Simulation summary

Al3PdSc3Si2 (#189) by r²SCAN => bulk modulus 115 GPa
monoclinic Ga2S3 by HISS => calculated band gap by HISS 3.49 eV, calculated excess of the least direct gap over the band gap by HISS 0.00 eV [observed: band gap = 3.2 eV]
SiTe (#36) by r²SCAN+rVV10 => volume 28.7 Å³ per atom
SnHfO4 (#65) by r²SCAN, quasi-harmonic to first order => mean linear thermal expansion at 300 K by r2SCAN 3.2 10⁻⁶/K, mean linear thermal expansion from 300 to 1000 K by r2SCAN 4.4 10⁻⁶/K, mean Grüneisen parameter at 300 K by r2SCAN 0.80, thermal pressure coefficient at 300 K by r2SCAN 2.02 MPa/K, thermal expansion along a at 300 K by r2SCAN 2.1 10⁻⁶/K, thermal expansion along b at 300 K by r2SCAN 2.7 10⁻⁶/K